DFT results

formula, space group, system, functional, result, observed
Mo11WZn12O48, C2, -, r2SCANh, calculated band gap with spin-orbit coupling 3.44 eV; density 5.94 g/cm³; energy above competing phases 2 meV/atom, -
SnCrSbO6, P4_2nm, (1 0 0) surface plane, r2SCAN+U, surface energy 1.58 J/m², -
magnesium hafnate, R3c, -, r2SCAN, volume 11.3 Å³ per atom, -
ilmenite-type ZnSiO3, R-3, -, HSE06, energy of formation -2.26 eV per atom, ZnSiO3 (phase not stated): formation enthalpy -1260 kJ/mol (298 K)
Sn7AuAg16Se16S8, Pm, -, r2SCAN+rVV10, net moment 0.00 μB per atom, -
Fe6AlGe, P4/mmm, -, r2SCAN, net moment 1.84 μB per atom, -
SnIn2ZnP4, I-42m, Cr(Sn) center, "r2SCAN, against HSE06's band edges", "defect's acceptor level, above the valence-band top 0.90 eV; defect's deepest level, from the nearer band edge 0.55 eV; peak of the defect's emission 0.73 eV; defect's classical barrier to capture 0.73 eV", -
Mn2O(BO3), P21/c, -, r2SCAN+U, bulk modulus 139 GPa, -
Al2Ru3B2, Cmmm, (1 1 1) surface plane, the study of adsorption in HSE06+D4 (starting from r2SCAN's structures), adsorption energy of H by HSE06+D4 -0.72 eV, -
monoclinic MoMnSr2O6, -, -, r2SCAN+U, density 5.46 g/cm³; energy above competing phases -14 meV/atom, "MoMnSr2O6 ((NH4)3FeF6 type, Fm-3m): density 5.516 g/cm³ (X-ray density)"
Co2CaSi3, Cmcm, -, r2SCAN, bulk modulus 144 GPa, -
CdCu2GeTeSe3, Cm, -, r2SCAN, energy of formation -0.36 eV per atom, -
SnWO4, Pnna, -, HSE06, calculated least direct gap 1.99 eV, "SnWO4 (β, cubic, P213): band gap 2.6 eV"
Ga4CdCu15, P4/mmm, (1 1 2) surface plane, PBEsol, surface energy 1.52 J/m², -
NaMnAsO4, Pnma, -, r2SCAN+rVV10, net moment 0.00 μB per atom, -
Rh3SrSb2, C2/m, (1 1 -3) surface plane, PBEsol, surface energy 1.15 J/m², -